First-principles data

Cr2 H9 Na3 (space group P-3m1) / r2SCAN + SOC / magnetic anisotropy constant: -0.018 MJ/m³ / magnetic anisotropy energy: -0.0082 meV per magnetic atom
Y2Cr2O7 (space group C2/m) / r2SCAN + SOC / magnetic anisotropy constant: 0.010 MJ/m³ / magnetic anisotropy energy: 0.0049 meV per magnetic atom
Sr2FeO3F (space group P4/nmm) / r2SCAN + SOC / magnetic anisotropy constant: -0.22 MJ/m³ / magnetic anisotropy energy: -0.13 meV per magnetic atom
Hf1 Pt6 V1 (space group P4/mmm) / r2SCAN + SOC / magnetic anisotropy constant: 0.48 MJ/m³ / magnetic anisotropy energy: 0.37 meV per magnetic atom
B6 Ca1 Co12 (space group R-3m) / r2SCAN + SOC / magnetic anisotropy constant: 0.057 MJ/m³ / magnetic anisotropy energy: 0.0055 meV per magnetic atom / magnetic anisotropy field: 0.22 T / magnetic hardness parameter: 0.41 / bound on the energy product: 76 kJ/m³
Ni3 Pt1 (space group I4/mmm) / r2SCAN + SOC / magnetic anisotropy constant: 2.92 MJ/m³ / magnetic anisotropy energy: 0.29 meV per magnetic atom
Na4 Rh3 S8 V1 (space group R-3m) / r2SCAN + SOC / magnetic anisotropy constant: -0.11 MJ/m³ / magnetic anisotropy energy: -0.19 meV per magnetic atom
Mn1 Pt9 Ta2 (space group P4/mmm) / r2SCAN + SOC / magnetic anisotropy constant: 0.0015 MJ/m³ / magnetic anisotropy energy: 0.0018 meV per magnetic atom
Br6 Tc1 Tl2 (space group Fm-3m) / r2SCAN + SOC / magnetic anisotropy constant: -0.0012 MJ/m³ / magnetic anisotropy energy: -0.0020 meV per magnetic atom
C6H18Mn2O16 (space group P-1) / r2SCAN + SOC / magnetic anisotropy constant: 0.0023 MJ/m³ / magnetic anisotropy energy: 0.0025 meV per magnetic atom
Cr1 Cu1 Ti2 (space group P4/mmm) / r2SCAN + SOC / magnetic anisotropy constant: -0.024 MJ/m³ / magnetic anisotropy energy: -0.0087 meV per magnetic atom
V2NiRh3 (space group Cmmm) / r2SCAN + SOC / magnetic anisotropy constant: 0.15 MJ/m³ / magnetic anisotropy energy: 0.037 meV per magnetic atom
Fe4 Mn1 Si2 V1 (space group R-3m) / r2SCAN + SOC / magnetic anisotropy constant: 0.11 MJ/m³ / magnetic anisotropy energy: 0.020 meV per magnetic atom / magnetic anisotropy field: 0.51 T / magnetic hardness parameter: 0.69 / bound on the energy product: 58 kJ/m³
Ba3V2S7 (space group P63) / r2SCAN + SOC / magnetic anisotropy constant: 0.030 MJ/m³ / magnetic anisotropy energy: 0.060 meV per magnetic atom
Ag1 Co1 Pd6 (space group P4/mmm) / r2SCAN + SOC / magnetic anisotropy constant: 0.21 MJ/m³ / magnetic anisotropy energy: 0.16 meV per magnetic atom
Cr1 Pt3 Rh12 (space group P4/mmm) / r2SCAN + SOC / magnetic anisotropy constant: 1.29 MJ/m³ / magnetic anisotropy energy: 1.8 meV per magnetic atom